Simulation summary

C5H16NO5P (space group P-1, triclinic) was studied in r²SCAN+rVV10, where its EFG Vzz (P) equals -4.04 ×10²¹ V/m², its P quadrupolar asymmetry parameter ηQ equals 0.68, its EFG Vzz (N) equals 0.144 ×10²¹ V/m², its N quadrupolar asymmetry parameter ηQ equals 0.87, its absolute value of eQV_zz/h at the nitrogen nucleus equals 0.071 MHz and its N NQR frequency ν_NQR (highest line) equals 0.069 MHz.
Within r²SCAN+rVV10, CaNi4Bi12 (space group Im-3, cubic) is found to have a computed VBM–CBM gap of 0.00 eV.
Cu3MnS4 (space group I-42m, tetragonal) was studied in DFT-r2SCAN, where its interband ε2 at 3 eV equals 8.0 and its interband ε2 at 5 eV equals 1.7.
Hf2Fe3Sn (space group P63/mmc, hexagonal) was studied in DFT-r2SCAN, where its E_form equals -0.23 eV per atom.